Relaxed structures from a DFT study of F on O's site next to Zn on Ga's site in Ga2O3 (C2/m)

They can include metastable forms and reference structures, such as a clean host or a free molecule. Learned potentials proposed many of the starting structures, and made any amorphous part.

A periodic cell (FGa67O101Zn, charge +1, net moment 1 μB), relaxed in HSEsol:
170
Lattice="-3.3306 -4.5281 -11.1936 -1.3762 -12.0749 5.5968 -10.7897 6.0374 -5.5968" pbc="T T T"
Ga -13.414 1.508 -15.141
O -12.98 -4.523 -13.376
O -12.975 -1.503 -13.381
O -12.969 1.507 -13.377
Ga -10.138 -2.992 -12.812
Ga -10.109 0.008 -12.837
O -9.128 -1.506 -12.536
O -9.18 -4.521 -12.311
Ga -13.335 -6.038 -12.236
Ga -13.343 -3.003 -12.243
Ga -13.316 0.004 -12.228
O -5.302 -4.501 -11.56
O -11.479 -3.004 -11.551
O -11.469 -6.025 -11.543
O -11.437 0 -11.545
O -7.294 -6.03 -10.929
O -13.475 -7.54 -10.837
O -13.524 -4.52 -10.842
O -7.361 -3.015 -10.837
O -13.484 -1.505 -10.834
Ga -11.598 -10.57 -10.152
Ga -5.504 -6.04 -10.164
Ga -11.699 -4.52 -10.19
Ga -5.49 -3.021 -10.157
Ga -11.604 -1.5 -10.158
Ga -11.606 1.51 -10.155
Ga -11.613 -7.565 -10.144
O -9.702 -4.451 -10.042
O -9.772 -7.619 -9.805
O -3.619 -6.033 -9.835
O -9.697 -1.499 -9.823
O -9.712 1.512 -9.826
Zn -8.73 -6.096 -9.737
Ga -8.727 -9.061 -9.537
Ga -8.656 -2.964 -9.547
Ga -8.719 0.016 -9.54
O -11.949 -12.08 -8.999
O -11.995 -9.074 -8.998
O -5.884 -7.535 -9.008
O -11.927 -6.013 -9.017
O -5.869 -4.53 -9.009
O -11.916 -3.028 -9.014
O -5.876 -1.519 -9.002
O -11.948 -0.002 -9.003
O -11.939 3.022 -9.008
O -8.253 -12.091 -7.786
O -8.261 -9.052 -7.763
F -8.269 -6.022 -7.785
O -8.28 -3.041 -7.778
O -8.245 0.003 -7.78
Ga -11.485 -9.058 -7.253
Ga -5.414 -7.541 -7.252
Ga -11.484 -6.038 -7.255
Ga -5.394 -4.521 -7.252
Ga -5.419 -10.563 -7.247
Ga -11.479 -3.02 -7.247
Ga -5.403 -1.509 -7.243
Ga -11.488 -0.002 -7.241
Ga -11.467 3.01 -7.248
O -4.431 -12.071 -6.963
O -10.494 -10.562 -6.954
O -4.441 -9.05 -6.956
O -10.483 -7.541 -6.975
O -4.426 -6.036 -6.952
O -10.455 -4.536 -7.046
O -4.414 -3.014 -6.957
O -10.494 -1.513 -6.956
O -10.486 1.498 -6.962
O -10.478 4.519 -6.97
Ga -8.601 -13.592 -6.634
Ga -8.6 -10.591 -6.64
Ga -2.512 -3.015 -6.642
Ga -8.605 -1.486 -6.631
Ga -8.6 1.512 -6.621
Ga -8.642 -7.634 -6.534
Ga -8.63 -4.453 -6.52
O -6.728 -13.586 -5.955
O -12.806 -9.05 -5.955
O -6.765 -7.522 -5.973
O -12.801 -6.03 -5.964
O -6.753 -4.537 -5.974
O -6.739 -10.561 -5.944
O -6.737 -1.52 -5.946
O -6.729 1.503 -5.934
O -8.786 -6.031 -5.281
O -2.676 -1.504 -5.253
O -8.77 -12.078 -5.24
O -8.777 -9.071 -5.206
O -2.682 -4.523 -5.241
O -8.771 -2.996 -5.212
O -8.768 -0.002 -5.228
O -8.761 3.008 -5.228
Ga -6.904 -12.083 -4.554
Ga -12.974 -7.548 -4.564
Ga -6.884 -6.034 -4.563
Ga -6.897 0.006 -4.557
Ga -6.9 -9.068 -4.536
Ga -6.88 -3.003 -4.536
Ga -6.892 3.018 -4.546
O -11.073 -7.546 -4.251
O -11.065 -4.523 -4.281
O -4.985 -15.093 -4.23
O -5.014 -12.083 -4.23
O -5.016 -9.043 -4.236
O -5.001 -6.032 -4.239
O -4.997 -3.023 -4.248
O -11.091 -1.502 -4.234
O -5.011 -0.003 -4.207
O -11.091 1.514 -4.229
Ga -4.012 -1.511 -3.978
Ga -4.009 -13.581 -3.947
Ga -4.055 -10.563 -3.942
Ga -10.115 -9.059 -3.917
Ga -4.017 -7.541 -3.945
Ga -10.102 -6.035 -3.947
Ga -4.007 -4.529 -3.949
Ga -10.119 -3.006 -3.927
Ga -10.108 0.008 -3.944
Ga -10.102 3.021 -3.95
O -7.242 -10.574 -3.398
O -7.251 -7.538 -3.418
O -7.238 -4.524 -3.415
O -7.214 -1.489 -3.382
O -7.217 1.496 -3.38
O -3.543 -13.576 -2.19
O -3.558 -10.562 -2.193
O -9.62 -9.059 -2.173
O -3.549 -7.545 -2.188
O -9.628 -6.038 -2.196
O -3.555 -4.524 -2.188
O -9.625 -3.012 -2.184
O -3.565 -1.497 -2.223
O -3.596 1.488 -2.181
Ga -6.783 -7.544 -1.651
Ga -6.781 -10.567 -1.636
Ga -6.775 -4.528 -1.643
Ga -6.807 -1.526 -1.617
O -5.797 -9.054 -1.368
O -5.793 -6.038 -1.367
O -11.853 -4.516 -1.381
O -5.794 -3.012 -1.351
O -5.797 -12.076 -1.346
Ga -3.895 -12.072 -1.043
Ga -3.899 -9.053 -1.041
Ga -9.967 -7.546 -1.029
Ga -3.898 -6.032 -1.034
Ga -9.968 -4.53 -1.037
Ga -3.874 -3.009 -1.049
Ga -3.824 -0.018 -1.03
O -2.015 -9.067 -0.365
O -8.103 -7.551 -0.351
O -2.026 -6.043 -0.355
O -8.114 -4.54 -0.363
O -1.997 -3.042 -0.365
O -10.142 -6.045 0.349
O -4.061 -10.57 0.353
O -4.061 -7.556 0.352
O -4.066 -4.527 0.358
Ga -2.186 -10.565 1.028
Ga -2.196 -7.542 1.037
Ga -2.198 -4.523 1.035
O -6.374 -9.064 1.364
O -6.376 -6.052 1.375
Ga -5.39 -10.571 1.641
Ga -5.388 -7.555 1.644
O -2.511 -12.072 2.18
O -2.53 -9.062 2.181
O -2.548 -6.035 2.187
Ga -2.029 -12.074 3.937
Ga -2.074 -9.058 3.945

A periodic cell (FGa67O101Zn), relaxed in HSEsol:
170
Lattice="-3.3306 -4.5281 -11.1936 -1.3762 -12.0749 5.5968 -10.7897 6.0374 -5.5968" pbc="T T T"
Ga -13.432 1.509 -15.145
O -12.968 -4.525 -13.379
O -12.979 -1.502 -13.384
O -12.979 1.506 -13.381
Ga -10.105 -3.022 -12.826
Ga -10.108 0 -12.839
O -9.116 -4.531 -12.551
O -9.122 -1.509 -12.548
Ga -13.307 -6.033 -12.222
Ga -13.311 -3.011 -12.234
Ga -13.317 0.001 -12.229
O -5.328 -4.503 -11.556
O -11.451 -2.997 -11.554
O -11.443 -6.034 -11.544
O -11.438 0.006 -11.549
O -7.318 -6.039 -10.934
O -13.478 -7.55 -10.839
O -13.48 -4.521 -10.839
O -7.392 -3.016 -10.831
O -13.481 -1.497 -10.841
Ga -11.601 -10.568 -10.153
Ga -5.531 -6.038 -10.169
Ga -5.522 -3.024 -10.159
Ga -11.602 -1.507 -10.154
Ga -11.602 1.507 -10.16
Ga -11.615 -7.558 -10.141
Ga -11.615 -4.514 -10.142
O -9.777 -7.621 -9.807
Zn -8.803 -6.038 -9.771
O -3.633 -6.035 -9.837
O -9.777 -4.456 -9.803
O -9.707 -1.503 -9.814
O -9.706 1.504 -9.83
Ga -8.728 -9.052 -9.536
Ga -8.726 -3.027 -9.536
Ga -8.717 -0.002 -9.543
O -11.949 -12.078 -9.002
O -11.998 -9.078 -8.998
O -5.877 -7.541 -9.006
O -11.989 -6.036 -9.002
O -5.878 -4.534 -9.006
O -12.003 -2.997 -8.996
O -5.866 -1.512 -9.003
O -11.954 0.003 -9.005
O -11.931 3.018 -9.014
O -8.251 -12.09 -7.782
O -8.261 -9.054 -7.763
F -8.269 -6.039 -7.764
O -8.259 -3.025 -7.763
O -8.244 0.007 -7.783
Ga -11.483 -9.059 -7.256
Ga -5.403 -7.548 -7.251
Ga -11.486 -6.038 -7.261
Ga -5.403 -4.524 -7.251
Ga -11.488 -3.017 -7.254
Ga -11.475 3.012 -7.251
Ga -5.402 -13.584 -7.243
Ga -5.401 -10.566 -7.244
Ga -5.406 -1.509 -7.243
Ga -11.488 -0.003 -7.245
O -4.415 -12.074 -6.958
O -10.494 -10.565 -6.956
O -4.422 -9.054 -6.953
O -10.485 -7.542 -6.972
O -4.428 -6.035 -6.951
O -10.486 -4.532 -6.97
O -4.422 -3.018 -6.954
O -10.496 -1.512 -6.956
O -10.49 1.5 -6.964
O -10.492 4.524 -6.971
Ga -8.604 -13.6 -6.625
Ga -8.597 -10.591 -6.638
Ga -2.518 -3.019 -6.641
Ga -8.6 -1.489 -6.638
Ga -8.602 1.511 -6.624
Ga -8.637 -7.627 -6.54
Ga -8.639 -4.45 -6.541
O -12.807 -9.054 -5.959
O -6.754 -7.532 -5.969
O -12.805 -6.036 -5.96
O -6.756 -4.543 -5.97
O -6.727 -13.58 -5.949
O -6.73 -10.56 -5.946
O -6.734 -1.514 -5.946
O -6.731 1.509 -5.943
O -8.784 -6.037 -5.272
O -2.679 -1.509 -5.254
O -8.765 -12.074 -5.239
O -8.771 -9.071 -5.209
O -2.685 -4.522 -5.242
O -8.774 -3.004 -5.21
O -8.769 0.001 -5.237
O -8.771 3.016 -5.235
Ga -6.892 -12.081 -4.554
Ga -12.976 -7.548 -4.567
Ga -6.885 -6.035 -4.563
Ga -6.885 -9.069 -4.541
Ga -6.889 -3.006 -4.539
Ga -6.896 0.006 -4.548
Ga -6.897 3.017 -4.549
O -11.073 -7.55 -4.251
O -5.001 -15.092 -4.231
O -4.998 -12.073 -4.233
O -4.996 -9.05 -4.234
O -4.997 -6.036 -4.238
O -11.074 -4.524 -4.249
O -5.001 -3.023 -4.247
O -11.087 -1.501 -4.233
O -5.001 -0.001 -4.242
O -11.088 1.51 -4.231
Ga -4.013 -1.51 -3.973
Ga -10.108 3.023 -3.951
Ga -4.014 -13.584 -3.949
Ga -4.012 -10.564 -3.946
Ga -10.112 -9.064 -3.924
Ga -4.005 -7.543 -3.943
Ga -10.104 -6.037 -3.947
Ga -4.01 -4.528 -3.947
Ga -10.115 -3.008 -3.924
Ga -10.099 0.006 -3.945
O -7.236 -10.571 -3.401
O -7.241 -7.543 -3.417
O -7.239 -4.529 -3.414
O -7.241 -1.503 -3.401
O -7.239 1.509 -3.397
O -3.556 -13.584 -2.189
O -3.561 -10.561 -2.184
O -9.628 -9.056 -2.176
O -3.562 -7.539 -2.18
O -9.632 -6.041 -2.194
O -3.554 -4.526 -2.187
O -9.628 -3.015 -2.179
O -3.517 -1.512 -2.233
O -3.548 1.503 -2.187
Ga -6.778 -10.567 -1.637
Ga -6.783 -7.543 -1.649
Ga -6.781 -4.522 -1.641
Ga -6.783 -1.506 -1.637
O -5.795 -12.077 -1.358
O -5.798 -9.053 -1.364
O -5.799 -6.034 -1.362
O -11.865 -4.523 -1.373
O -5.79 -3.014 -1.368
Ga -3.878 -3.003 -1.051
Ga -3.875 -0.02 -1.051
Ga -3.895 -12.074 -1.042
Ga -3.899 -9.052 -1.036
Ga -9.979 -7.545 -1.029
Ga -3.904 -6.029 -1.028
Ga -9.976 -4.531 -1.036
O -2.019 -9.06 -0.357
O -8.107 -7.551 -0.353
O -2.025 -6.044 -0.354
O -8.12 -4.548 -0.363
O -2 -3.047 -0.361
O -4.061 -10.568 0.356
O -4.063 -7.553 0.359
O -10.152 -6.048 0.351
O -4.065 -4.533 0.361
Ga -2.187 -10.563 1.031
Ga -2.193 -7.543 1.038
Ga -2.196 -4.525 1.035
O -6.376 -9.063 1.364
O -6.376 -6.049 1.378
Ga -5.389 -10.57 1.65
Ga -5.391 -7.554 1.651
O -2.514 -12.074 2.178
O -2.524 -9.057 2.186
O -2.538 -6.035 2.191
Ga -2.058 -12.073 3.942
